Calculated properties

At the HSE06-D3(BJ)//r2SCAN+rVV10 level, the etch step (*Si)2SiCl2 → the surface without it + SiCl2(g) (SiCl2 leaving; once the site has reacted with 1 HCl) on Cl-covered Si0.5Ge0.5(100) surface (2×1, 1 Cl on each dimer atom) (at the Si that starts bonded to Cl at 2.06, Cl at 2.07, Si at 2.36 and Si at 2.38 Å, whose 2.36 Å bond breaks, whose 2.38 Å bond breaks, 1.22 nm² cell) (remark: includes the strain of a crowded layer; its k-points omit Γ, so the gap may be too wide; one random arrangement of the alloy) shows a computed gap of the thin slab with its surface states (before the step) of 1.94 eV, a highest occupied level of the slab (before the step, relative to vacuum) of -6.59 eV and a lowest unoccupied level of the slab (before the step, relative to vacuum) of -4.65 eV. At the r2SCAN+rVV10 level, the etch step (*Ge)(*GeH)2Ge(OCH3) + H2O(g) → (*Ge)(*GeH)Ge(OCH3)(OH) + *GeH2 (H2O breaking the Ge-Ge chain bond) on Ge(110) with a single hydrogen atom chemisorbed on each first-layer germanium atom (A_cell = 1.36 nm²) (remark: its k-points omit Γ, so the gap may be too wide) shows a computed gap of the thin slab with its surface states (before the step) of 2.14 eV, a computed gap of the thin slab with its surface states (at the transition state) of 1.98 eV and a computed gap of the thin slab with its surface states (with the products adsorbed) of 2.06 eV. According to HSE06-D3(BJ)//r2SCAN+rVV10, the etch step (*Si)GeI3 + H2O(g) → *SiH + GeI3(OH)(g) (H2O breaking the last Ge-Si back bond) on Si(111) with a single hydrogen atom chemisorbed on each first-layer silicon atom (A_cell = 1.15 nm²) (remark: its k-points omit Γ, so the gap may be too wide) has a computed gap of the thin slab with its surface states (before the step) of 1.84 eV, a highest occupied level of the slab (before the step, relative to vacuum) of -5.81 eV, a lowest unoccupied level of the slab (before the step, relative to vacuum) of -3.97 eV, a computed gap of the thin slab with its surface states (after the step, with any gaseous product gone) of 1.85 eV, a highest occupied level of the slab (after the step, with any gaseous product gone, relative to vacuum) of -5.27 eV and a lowest unoccupied level of the slab (after the step, with any gaseous product gone, relative to vacuum) of -3.42 eV. At the HSE06-D3(BJ)//r2SCAN+rVV10 level, the reaction O-TaCl4* + H2O → O-TaCl3(OH)* + HCl (co-reactant's ligand exchange; following O-H* + TaCl5 → O-TaCl4* + HCl; the grafted Ta is bonded to one O and two OH of the surface) on hydroxylated α-Al2O3(0001) slab carrying 15.3 bridging OH groups per square nanometre (A_cell = 1.37 nm²) shows a computed gap of the thin slab with its surface states (before the step) of 4.32 eV, a highest occupied level of the slab (before the step, relative to vacuum) of -7.66 eV, a lowest unoccupied level of the slab (before the step, relative to vacuum) of -3.34 eV, a computed gap of the thin slab with its surface states (at the transition state) of 3.81 eV, a computed gap of the thin slab with its surface states (after the step, with any gaseous product gone) of 4.77 eV and a highest occupied level of the slab (after the step, with any gaseous product gone, relative to vacuum) of -7.76 eV. According to HSE06-D3(BJ)//r2SCAN+rVV10, the etch step (*N)2(*NH)Si(CH3) + HF(g) + H2O(g) → (*N)2SiF(CH3)···*NH2 + H2O(g) (HF adding across the Si-N back bond (to *NH), with H2O as the proton's relay) on (0001)-oriented β-Si3N4 covered by NH2 and NH species at respective areal densities of 6.0 and 6.0 per nm² (A_cell = 1.50 nm²) has a computed gap of the thin slab with its surface states (before the step) of 4.18 eV, a highest occupied level of the slab (before the step, relative to vacuum) of -4.92 eV, a lowest unoccupied level of the slab (before the step, relative to vacuum) of -0.74 eV, a computed gap of the thin slab with its surface states (after the step, with any gaseous product gone) of 4.26 eV, a highest occupied level of the slab (after the step, with any gaseous product gone, relative to vacuum) of -5.07 eV and a lowest unoccupied level of the slab (after the step, with any gaseous product gone, relative to vacuum) of -0.81 eV. At the r2SCAN+rVV10 level, the etch step (*Br)(*O)2ZnBr → the surface without it + ZnBr2(g) (ZnBr2 leaving; once the site has reacted with 2 HBr) on bare amorphous InGaZnO4 (at the Zn that starts bonded to O at 1.92, O at 2.03, Br at 2.33 and Br at 2.63 Å, whose 1.92 Å bond breaks, whose 2.03 Å bond breaks, 1.16 nm² cell) (remark: one patch of a glass that a learned potential made; other bonds change too) shows a computed gap of the thin slab with its surface states (after the step, with any gaseous product gone) of 1.67 eV. According to HSE06-D3(BJ)//r2SCAN+rVV10, the reaction O-SnI3* + H2O → O-SnI2(OH)* + HI (co-reactant's ligand exchange; following O-H* + SnI4 → O-SnI3* + HI; the grafted Sn is bonded to one O and one OH of the surface) on hydroxylated rutile SnO2(110), with 4.7 terminal OH and 4.7 bridging OH per nm² (1.29 nm² cell) (remark: sensitive to the slab's thickness; the saddle may be that of another motion) has a computed gap of the thin slab with its surface states (at the transition state) of 1.69 eV. At the HSE06-D3(BJ)//r2SCAN+rVV10 level, the reaction O-H* + SiH3(NsBu2) → O-SiH2(NsBu2)* + H2 (first ligand exchange; NsBu2 = di-sec-butylamido) on (101) surface of α-cristobalite SiO2 with 4.9 Q³ silanols per nm² (A_cell = 1.63 nm²) shows a computed gap of the thin slab with its surface states (before the step) of 7.75 eV, a highest occupied level of the slab (before the step, relative to vacuum) of -9.20 eV, a lowest unoccupied level of the slab (before the step, relative to vacuum) of -1.44 eV, a computed gap of the thin slab with its surface states (at the transition state) of 5.43 eV, a computed gap of the thin slab with its surface states (after the step, with any gaseous product gone) of 5.59 eV and a highest occupied level of the slab (after the step, with any gaseous product gone, relative to vacuum) of -6.50 eV. According to r2SCAN+rVV10, the reaction O-H* + O-SiH3* → (O)2SiH2* + H2 (later ligand exchange; following O-H* + SiH3(NiPr2) → O-SiH3* + HNiPr2; the grafted Si is bonded to one O of the surface) on hydroxylated monoclinic HfO2(001), with 7.6 bridging OH per nm² (1.06 nm² cell) has a computed gap of the thin slab with its surface states (before the step) of 4.80 eV. At the HSE06-D3(BJ)//r2SCAN+rVV10 level, the reaction Si-H* + InMe3 → Si-InMe2* + CH4 (ligand exchange on a hydrogen-ended surface) on 4H-SiC(0001) with one H adatom on each top-layer Si (A_cell = 0.98 nm²) (remark: on the hexagonally stacked one of this polytype's two terraces) shows a computed gap of the thin slab with its surface states (before the step) of 3.44 eV, a highest occupied level of the slab (before the step, relative to vacuum) of -6.51 eV, a lowest unoccupied level of the slab (before the step, relative to vacuum) of -3.07 eV, a computed gap of the thin slab with its surface states (at the transition state) of 2.79 eV, a computed gap of the thin slab with its surface states (after the step, with any gaseous product gone) of 3.36 eV and a highest occupied level of the slab (after the step, with any gaseous product gone, relative to vacuum) of -6.34 eV. According to r2SCAN+rVV10, the reaction H2O(g) + Cl* → OH* + HCl(g) (exchange with a surface group; the molecule's H atom bonds to the surface group's Cl atom, and the rest of the molecule stays on the surface) at a surface Ga atom on otherwise clean GaN(11-20) (a neighbouring N bears H, 1.14 nm² cell) (remark: its k-points omit Γ, so the gap may be too wide) has a computed gap of the thin slab with its surface states (before the step) of 2.80 eV and a computed gap of the thin slab with its surface states (after the step, with any gaseous product gone) of 2.72 eV. According to HSE06-D3(BJ)//r2SCAN+rVV10, the etch step F2(g) → F (on 1 Ge) + F (on 1 O) (F2 breaking its F-F bond) on pristine (110) facet of rutile-phase GeO2 (A_cell = 1.07 nm²) (remark: sensitive to the slab's thickness) has a computed gap of the thin slab with its surface states (before the step) of 3.49 eV, a highest occupied level of the slab (before the step, relative to vacuum) of -9.17 eV, a lowest unoccupied level of the slab (before the step, relative to vacuum) of -5.68 eV and a computed gap of the thin slab with its surface states (with the products adsorbed) of 3.53 eV. According to HSE06-D3(BJ)//r2SCAN+rVV10, the etch step (*NH)(*O)SiF2 + HF(g) → (*O)SiF3···*NH2 (HF adding across the Si-N back bond, with a neighbouring group of the surface as the proton's relay; once the site has reacted with 1 HF) on amorphous Si2N2O surface with 1.7 NH2/nm², 3.4 OH/nm² and 3.4 NH/nm² (at the Si initially coordinated to two F (1.58, 1.60 Å), one O (1.62 Å) and one N (1.68 Å), 1.18 nm² surface cell) (remark: its edge-sharing tetrahedra may be unusually reactive; one patch of a glass that a learned potential made; one site of one small amorphous model; the product has a lower form; the surface is metastable, as it has a lower form) has a computed gap of the thin slab with its surface states (with the products adsorbed) of 5.28 eV.